Simulation summary

Crystal & Symmetry & Case & Method & Remark & Result \\
\hline
K2CdSiTe4 & No. 121 & +1% biaxial strain parallel to (110) & HSE06 & - & computed energy band gap 1.92 eV \\
Zr2TaCu3 & No. 123 & - & EAM (force field) & - & volume per atom 15.6 A^3/atom \\
Li2AgF3 & P-3m1 & - & LDA & - & median ħω of optical transitions 7.666 eV \\
NiPbH6 & No. 166 & - & LDA & - & computed energy band gap 2.27 eV \\
Ru7IrNi2 & P3m1 & - & HSE06 & doubtful: it includes the strain energy of another functional's geometry & formation enthalpy 0.12 eV atom⁻¹ \\
Nb4Mn4Ru4Al3Ga & No. 215 & - & r2SCAN & - & N(E) within ~0.4 eV of EF 0.603 states/eV per atom; spin polarization near EF -88.96 %; maximum spin magnetic moment on a single atom 1.337 μ_B \\
Ca4PtAg & No. 15 & +1.6% biaxial strain parallel to (001) & PBEsol & - & volume per atom 29.5 A^3/atom \\
YCoC & No. 131 & - & PBEsol+SOC & - & total magnetic moment per atom 0.12 μB per atom \\
NiVO4 & No. 12 & - & AM05 & doubtful: it includes the strain energy of another functional's geometry & formation enthalpy -1.66 eV atom⁻¹ \\
Sc2InSe & No. 166 & +3% [11-20] uniaxial strain & r2SCAN & - & volume per atom 22.7 A^3/atom \\
BaSr2FeO5 & Immm & spins alternating (001) planes & SCAN+rVV10 & doubtful & total magnetic moment per atom 0.00 μB per atom \\
LiHg2TlS4 & No. 121 & - & SG4 & - & directionally averaged hole effective mass (harmonic mean) 0.235 m_e; arithmetic mean of the Voigt and Reuss shear moduli 13.78 GPa; Hill-averaged Young's modulus 37.45 GPa; stiffness matrix element C11 52.36 GPa; stiffness matrix element C12 39.44 GPa \\